Computed values

r²SCAN+rVV10 run on atomic O adsorbed on hydroxylated MgO(111), with 13.1 bridging OH per nm², coverage 1.09 per nm² (remark: at best metastable, as a reacted form is lower in r2SCAN+rVV10) finished: surface deformation energy = 0.69 eV, interaction energy of the deformed adsorbate and surface = -1.59 eV, nonlocal vdW term of the adsorption energy = -0.08 eV, ΔZPE of adsorption = 0.07 eV, maximum adsorbate vibrational wavenumber (harmonic approximation) = 807 cm-1
r²SCAN+rVV10 run on Ti(NMe2)4 adsorbed on bare Ru(0001), coverage 0.99 per nm², intact finished: surface deformation energy = 0.49 eV, adsorbate contribution to the deformation energy = 1.72 eV, interaction energy of the deformed adsorbate and surface = -5.90 eV, nonlocal vdW term of the adsorption energy = -1.49 eV
r²SCAN+rVV10 run on GaEt3 adsorbed on bare cubic TaN(100), distorted, coverage 0.65 per nm², intact (remark: the thin slab distorts; the surface is metastable, as it has a lower form) finished: surface deformation energy = 0.15 eV, adsorbate contribution to the deformation energy = 0.72 eV, interaction energy of the deformed adsorbate and surface = -2.83 eV, nonlocal vdW term of the adsorption energy = -0.77 eV
r²SCAN+rVV10 run on Hf(OMe)4 adsorbed on Si(100)-(2×1), with one Cl on each dimer atom, coverage 0.85 per nm², intact (remark: at best metastable, as a reacted form is lower in r2SCAN+rVV10) finished: surface deformation energy = 0.01 eV, adsorbate contribution to the deformation energy = 0.07 eV, interaction energy of the deformed adsorbate and surface = -0.55 eV, nonlocal vdW term of the adsorption energy = -0.37 eV